crystal & case & method & remark & result \\
\hline
conversion of adsorbed RuOF$_4$ and adsorbed zinc into adsorbed RuOF$_3$ and adsorbed ZnF on Ru(0001) & - & harmonic transition-state theory on rev-vdW-DF2 & this method missed its lab check on barriers; the saddle is only one stage's, and another may be higher; DFT didn't follow the whole path & log10 of the forward rate coefficient in s⁻¹ per surface site at 200 °C, for unit coverages of the reactants 12.8; log10 of the forward rate coefficient in s⁻¹ per surface site at 300 °C, for unit coverages of the reactants 12.8; log10 of the forward rate coefficient in s⁻¹ per surface site at 400 °C, for unit coverages of the reactants 12.7; log10 of the reverse rate coefficient in s⁻¹ per surface site at 300 °C, for unit coverages of the reacting species 6.5 \\
the reaction Me-amd* + HCOOH* → HMe-amd* + HCOO* on Cu(111) & HMe-amd: N,N'-dimethylacetamidine, Me-amd: N,N'-dimethylacetamidinate & harmonic transition-state theory on rev-vdW-DF2 & this method missed its lab check on barriers & log10 of the forward rate coefficient in s⁻¹ per surface site at 200 °C, for unit coverages of the reactants 12.3; log10 of the forward rate coefficient in s⁻¹ per surface site at 300 °C, for unit coverages of the reactants 12.2; log10 of the forward rate coefficient in s⁻¹ per surface site at 400 °C, for unit coverages of the reactants 12.0; log10 of the reverse rate coefficient in s⁻¹ per surface site at 300 °C, for unit coverages of the reacting species 9.3 \\
reaction Mo(CH2CHCH2)Cp(CO)2* → Mo(CH2CHCH2)(CO)2* + (Cp)* on Mo(110) precovered with 4.6 NH per nm² & surface cell area 1.75 nm² & harmonic transition-state theory on rev-vdW-DF2 & this method missed its lab check on clean surfaces' barriers; a lower path may have been missed; only an estimate, as no saddle converged; may be too fast, as any rise to the separated fragments isn't counted; DFT didn't follow the whole path & base-10 logarithm of the forward reaction rate constant in s⁻¹ at 200 °C -9.3; base-10 logarithm of the forward reaction rate constant in s⁻¹ at 300 °C -5.4; base-10 logarithm of the forward reaction rate constant in s⁻¹ at 400 °C -2.6; log₁₀ of the reaction probability per gas-surface collision at 300 °C, without blocking by the layer 0.0 \\
the reaction Al(CH3)BrCl* → Al(CH3)Br* + Cl* on Al/Sc-terminated Al3Sc(111) & - & harmonic transition-state theory on r2SCAN+rVV10//rev-vdW-DF2 & the same calculation in rev-vdW-DF2 missed its lab check on barriers & base-10 logarithm of the forward reaction rate constant in s⁻¹ at 200 °C 10.4; base-10 logarithm of the forward reaction rate constant in s⁻¹ at 300 °C 10.8; base-10 logarithm of the forward reaction rate constant in s⁻¹ at 400 °C 11.0; log10 of the reverse rate coefficient in s⁻¹ per surface site at 300 °C, for unit coverages of the reacting species 9.3; log10 of the reaction probability per incident gas molecule at 300 °C 0.0 \\
reaction Ir(C2H4)2(Cp)* + O* → Ir(C2H4)2* + cyclo[CH(O)CHCHCHCH]* on Ir(111) & - & harmonic transition-state theory on optB88-vdW//rev-vdW-DF2 & the same calculation in rev-vdW-DF2 missed its lab check on barriers; only an estimate, as no saddle converged & log10 of the forward rate coefficient in s⁻¹ per surface site at 200 °C, for unit coverages of the reactants 9.2; log10 of the forward rate coefficient in s⁻¹ per surface site at 300 °C, for unit coverages of the reactants 9.7; log10 of the forward rate coefficient in s⁻¹ per surface site at 400 °C, for unit coverages of the reactants 10.1; log10 of the reverse rate coefficient in s⁻¹ per surface site at 300 °C, for unit coverages of the reacting species -9.3 \\
the reaction NiCl2* + SiH3* → NiCl* + SiH3Cl* on Ni/Si-terminated NiSi(111) & - & harmonic transition-state theory on RPBE//rev-vdW-DF2 & a lower minimum lies just before the saddle; further bonds break past the saddle & log10 of the forward rate coefficient in s⁻¹ per surface site at 200 °C, for unit coverages of the reactants 7.6; log10 of the forward rate coefficient in s⁻¹ per surface site at 300 °C, for unit coverages of the reactants 8.3; log10 of the forward rate coefficient in s⁻¹ per surface site at 400 °C, for unit coverages of the reactants 8.9 \\
the reaction Ir(CH2CHCH2)(CH2CHCH)* → Ir(CH2CHCH2)* + CH2CHCH* on Si-terminated IrSi(011) (axes b < a < c) & - & harmonic transition-state theory on r2SCAN+rVV10//rev-vdW-DF2 & the same calculation in rev-vdW-DF2 missed its lab check on barriers; the barrier may be too low, as DFT didn't follow the whole path & base-10 logarithm of the forward reaction rate constant in s⁻¹ at 200 °C 10.6; base-10 logarithm of the forward reaction rate constant in s⁻¹ at 300 °C 11.1; base-10 logarithm of the forward reaction rate constant in s⁻¹ at 400 °C 11.6; log10 of the reverse rate coefficient in s⁻¹ per surface site at 300 °C, for unit coverages of the reacting species 6.8 \\
Cl abstraction from adsorbed SiClOC(CH$_3$)(CHC(CH$_3$)(O)), giving SiOC(CH$_3$)(CHC(CH$_3$)(O))* + Cl*, on Co/Si-terminated CoSi(100) & - & harmonic transition-state theory on r2SCAN+rVV10//rev-vdW-DF2 & the same calculation in rev-vdW-DF2 missed its lab check on barriers; a lower path, on which other bonds change too, may exist; the slab's lower magnetic state isn't used & base-10 logarithm of the forward reaction rate constant in s⁻¹ at 200 °C 6.0; base-10 logarithm of the forward reaction rate constant in s⁻¹ at 300 °C 7.2; base-10 logarithm of the forward reaction rate constant in s⁻¹ at 400 °C 8.1; log10 of the reverse rate coefficient in s⁻¹ per surface site at 300 °C, for unit coverages of the reacting species 9.3 \\
reaction Cu(P(CH3)3)* → Cu* + P(CH3)3* on Al-terminated θ-CuAl2(001) precovered with 10.9 Al per nm² & surface cell area 1.46 nm² & harmonic transition-state theory on RPBE//rev-vdW-DF2 & - & base-10 logarithm of the forward reaction rate constant in s⁻¹ at 200 °C 5.7; base-10 logarithm of the forward reaction rate constant in s⁻¹ at 300 °C 7.0; base-10 logarithm of the forward reaction rate constant in s⁻¹ at 400 °C 7.9; log10 of the reverse rate coefficient in s⁻¹ per surface site at 300 °C, for unit coverages of the reacting species 5.0 \\
Rh(CH$_2$CHCH$_2$)(CO)* → Rh(CH$_2$CHCH$_2$)* + CO* on Al/Rh-terminated RhAl(110) & - & harmonic transition-state theory on optB88-vdW//rev-vdW-DF2 & the same calculation in rev-vdW-DF2 missed its lab check on barriers & base-10 logarithm of the forward reaction rate constant in s⁻¹ at 200 °C 4.8; base-10 logarithm of the forward reaction rate constant in s⁻¹ at 300 °C 6.2; base-10 logarithm of the forward reaction rate constant in s⁻¹ at 400 °C 7.1; log10 of the reverse rate coefficient in s⁻¹ per surface site at 300 °C, for unit coverages of the reacting species 8.8 \\
surface reaction CH$_2$CHC(ads) → CHCHC(ads) + H(ads) on the Mo/N-terminated (001) plane of β-Mo$_2$N & - & harmonic transition-state theory on rev-vdW-DF2 & this method missed its lab check on barriers; the program warned about an electronic state & base-10 logarithm of the forward reaction rate constant in s⁻¹ at 200 °C -1.7; base-10 logarithm of the forward reaction rate constant in s⁻¹ at 300 °C 1.0; base-10 logarithm of the forward reaction rate constant in s⁻¹ at 400 °C 2.8 \\
I atom transfer from adsorbed CH$_3$I to the Al-terminated Al$_3$Ta(110) surface, leaving CH$_3$* & - & harmonic transition-state theory on rev-vdW-DF2 & this method missed its lab check on barriers & base-10 logarithm of the forward reaction rate constant in s⁻¹ at 200 °C 7.4; base-10 logarithm of the forward reaction rate constant in s⁻¹ at 300 °C 8.3; base-10 logarithm of the forward reaction rate constant in s⁻¹ at 400 °C 9.0; log10 of the reverse rate coefficient in s⁻¹ per surface site at 300 °C, for unit coverages of the reacting species -6.3; log10 of the reaction probability per incident gas molecule at 300 °C -2.8 \\
Hf(HBr)NBr* → HfNBr* + HBr* on Hf/N-terminated HfN(100) & - & harmonic transition-state theory on r2SCAN+rVV10//rev-vdW-DF2 & the same calculation in rev-vdW-DF2 missed its lab check on barriers; the program warned about an electronic state; freeing the products takes more than this barrier; a reactant or product has no intact minimum; further bonds break past the saddle & base-10 logarithm of the forward reaction rate constant in s⁻¹ at 200 °C 10.2; base-10 logarithm of the forward reaction rate constant in s⁻¹ at 300 °C 10.6; base-10 logarithm of the forward reaction rate constant in s⁻¹ at 400 °C 11.0 \\
reaction Ti(CH3)2(Cp)* → Ti(CH3)(Cp)* + CH3* on Al-terminated Al3Ti(110) & - & harmonic transition-state theory on RPBE//rev-vdW-DF2 & - & base-10 logarithm of the forward reaction rate constant in s⁻¹ at 200 °C 12.2; base-10 logarithm of the forward reaction rate constant in s⁻¹ at 300 °C 12.4; base-10 logarithm of the forward reaction rate constant in s⁻¹ at 400 °C 12.4; log10 of the reverse rate coefficient in s⁻¹ per surface site at 300 °C, for unit coverages of the reacting species 9.0 \\
I-elimination step SiIN(C(CH$_3$)(NCH$_3$))(CH$_3$)(ad) → SiN(C(CH$_3$)(NCH$_3$))(CH$_3$)(ad) + I(ad) on the Ni termination of δ-Ni$_2$Si(100) (axis convention b < a < c) & - & harmonic transition-state theory on RPBE//rev-vdW-DF2 & an adsorbate has partly split & base-10 logarithm of the forward reaction rate constant in s⁻¹ at 200 °C 12.0; base-10 logarithm of the forward reaction rate constant in s⁻¹ at 300 °C 12.0; base-10 logarithm of the forward reaction rate constant in s⁻¹ at 400 °C 12.1 \\
the reaction Rh(EtCp)(cod)* → Rh(cyclo[C(CHCH3)CHCHCHCH])(cod)* + H* on Rh(111) & cod: 1,5-cyclooctadiene & harmonic transition-state theory on r2SCAN+rVV10//rev-vdW-DF2 & the same calculation in rev-vdW-DF2 missed its lab check on barriers; the slab's lower magnetic state isn't used & base-10 logarithm of the forward reaction rate constant in s⁻¹ at 200 °C 11.3; base-10 logarithm of the forward reaction rate constant in s⁻¹ at 300 °C 11.5; base-10 logarithm of the forward reaction rate constant in s⁻¹ at 400 °C 11.7; log10 of the reverse rate coefficient in s⁻¹ per surface site at 300 °C, for unit coverages of the reacting species -6.8; log10 of the reaction probability per incident gas molecule at 300 °C 0.0 \\
breakup of surface-bound SiCl$_4$ into surface-bound SiCl$_3$ and Cl fragments on (021)-oriented, Si-terminated C49 TiSi$_2$ (crystal axes chosen so that a < c < b) & - & harmonic transition-state theory on r2SCAN+rVV10//rev-vdW-DF2 & the same calculation in rev-vdW-DF2 missed its lab check on barriers; DFT didn't follow the whole path & base-10 logarithm of the forward reaction rate constant in s⁻¹ at 200 °C 5.7; base-10 logarithm of the forward reaction rate constant in s⁻¹ at 300 °C 6.8; base-10 logarithm of the forward reaction rate constant in s⁻¹ at 400 °C 7.6; log10 of the reverse rate coefficient in s⁻¹ per surface site at 300 °C, for unit coverages of the reacting species -4.3; log10 of the reaction probability per incident gas molecule at 300 °C -6.1 \\
the reaction CH3CHCHC* → CH2CHCHC* + H* on W(110) & - & harmonic transition-state theory on r2SCAN+rVV10//rev-vdW-DF2 & the same calculation in rev-vdW-DF2 missed its lab check on barriers & base-10 logarithm of the forward reaction rate constant in s⁻¹ at 200 °C 9.0; base-10 logarithm of the forward reaction rate constant in s⁻¹ at 300 °C 9.7; base-10 logarithm of the forward reaction rate constant in s⁻¹ at 400 °C 10.2; log10 of the reverse rate coefficient in s⁻¹ per surface site at 300 °C, for unit coverages of the reacting species 1.4 \\
reaction chd* → cyclo[CH2CHCHCHCHCH]* + H* on Al-terminated γ-TiAl(110) & chd: 1,3-cyclohexadiene & harmonic transition-state theory on RPBE//rev-vdW-DF2 & the reactant is unbound in this method, so this means little & base-10 logarithm of the forward reaction rate constant in s⁻¹ at 200 °C 3.3; base-10 logarithm of the forward reaction rate constant in s⁻¹ at 300 °C 4.8; base-10 logarithm of the forward reaction rate constant in s⁻¹ at 400 °C 5.9 \\
TiH(NH)F* → TiHF* + NH* on N/Ti-terminated TiN(100) & - & harmonic transition-state theory on optB88-vdW//rev-vdW-DF2 & the same calculation in rev-vdW-DF2 missed its lab check on barriers; the saddle has no imaginary mode on a rigid slab & base-10 logarithm of the forward reaction rate constant in s⁻¹ at 200 °C -14.1; base-10 logarithm of the forward reaction rate constant in s⁻¹ at 300 °C -9.3; base-10 logarithm of the forward reaction rate constant in s⁻¹ at 400 °C -6.0; log10 of the reverse rate coefficient in s⁻¹ per surface site at 300 °C, for unit coverages of the reacting species 8.3 \\
process Al(Me-amd)(C$_2$H$_5$)$_2$_ad → Al(Me-amd)(C$_2$H$_5$)_ad + C$_2$H$_5$_ad on the Al/Co-terminated CoAl(110) slab & Me-amd: N,N'-dimethylacetamidinate & harmonic transition-state theory on r2SCAN+rVV10//rev-vdW-DF2 & the same calculation in rev-vdW-DF2 missed its lab check on barriers; the slab's lower magnetic state isn't used & base-10 logarithm of the forward reaction rate constant in s⁻¹ at 200 °C 10.3; base-10 logarithm of the forward reaction rate constant in s⁻¹ at 300 °C 10.6; base-10 logarithm of the forward reaction rate constant in s⁻¹ at 400 °C 10.7; log10 of the reverse rate coefficient in s⁻¹ per surface site at 300 °C, for unit coverages of the reacting species 4.1; log10 of the reaction probability per incident gas molecule at 300 °C 0.0 \\
reaction between RuCl4 and SiH3 adsorbates giving surface-bound RuCl3 and SiH3Cl on the (110) face of CsCl-type RuSi terminated by both ruthenium and silicon & - & harmonic transition-state theory on RPBE//rev-vdW-DF2 & the saddle is only one stage's, and another may be higher; DFT didn't follow the whole path & log10 of the forward rate coefficient in s⁻¹ per surface site at 200 °C, for unit coverages of the reactants 8.8; log10 of the forward rate coefficient in s⁻¹ per surface site at 300 °C, for unit coverages of the reactants 9.5; log10 of the forward rate coefficient in s⁻¹ per surface site at 400 °C, for unit coverages of the reactants 10.0; log10 of the reverse rate coefficient in s⁻¹ per surface site at 300 °C, for unit coverages of the reacting species 2.6 \\
elementary step CH$_3$NH$_2$* → CH$_3$NH* + H* on the Si-terminated (011) surface of MnP-type RhSi (axes b < a < c) & - & harmonic transition-state theory on optB88-vdW//rev-vdW-DF2 & the same calculation in rev-vdW-DF2 missed its lab check on barriers & base-10 logarithm of the forward reaction rate constant in s⁻¹ at 200 °C 6.0; base-10 logarithm of the forward reaction rate constant in s⁻¹ at 300 °C 7.2; base-10 logarithm of the forward reaction rate constant in s⁻¹ at 400 °C 8.1; log10 of the reverse rate coefficient in s⁻¹ per surface site at 300 °C, for unit coverages of the reacting species 5.4; log10 of the reaction probability per incident gas molecule at 300 °C 0.0 \\
reaction Ru(tmm)(CO)3* → Ru(CO)3* + tmm* on Al-terminated RuAl(100) & tmm: trimethylenemethane & harmonic transition-state theory on RPBE//rev-vdW-DF2 & DFT didn't follow the whole path & base-10 logarithm of the forward reaction rate constant in s⁻¹ at 200 °C 9.8; base-10 logarithm of the forward reaction rate constant in s⁻¹ at 300 °C 10.4; base-10 logarithm of the forward reaction rate constant in s⁻¹ at 400 °C 10.8; log10 of the reverse rate coefficient in s⁻¹ per surface site at 300 °C, for unit coverages of the reacting species -15.6; log10 of the reaction probability per incident gas molecule at 300 °C -5.5 \\